{"compound": "Ca-Ir-Zn compound Ca4IrZn", "space_group": "C2/c", "method": "r2SCAN", "average net Bader charge per Ca atom [e]": 1.17, "average net Bader charge per Ir atom [e]": -2.44, "average net Bader charge per Zn atom [e]": -2.25}
{"compound": "ordered GaSb0.5P0.5", "space_group": "I-42d", "method": "r2SCAN", "calculated Eg (direct) [eV]": 1.23, "calculated Eg (with SOC) [eV]": 1.13}
{"compound": "BaCoTeO6", "space_group": "C2", "method": "r2SCAN+U", "valence-band separation Ev1 − Ev2 within the VBM spin channel [eV]": 0.08}
{"compound": "InGaAs2", "space_group": "I-42d", "method": "r2SCAN+rVV10", "ab-plane hole mass [m₀]": 0.41, "hole effective mass along [001] [m₀]": 0.39}